Within HSE06 with spin-orbit coupling, AgMg2AlTe4 (I-42m) is found to have an overall single-axis fraction of the VBM spin texture (HSE06) of 50 %, a HSE06 spin splitting at the conduction band minimum of 0.000 meV, a linear-in-k spin-splitting parameter of the conduction band edge from HSE06 of 0.00 eV Å, a proportion of Rashba-type spin texture at the CB edge calculated with HSE06 of 0.00 %, a valley splitting Δ_v of the valence band edge at the HSE06 level of 0.000 meV and a HSE06+SOC band gap indirectness (E_dir − E_g) of 0.00 eV.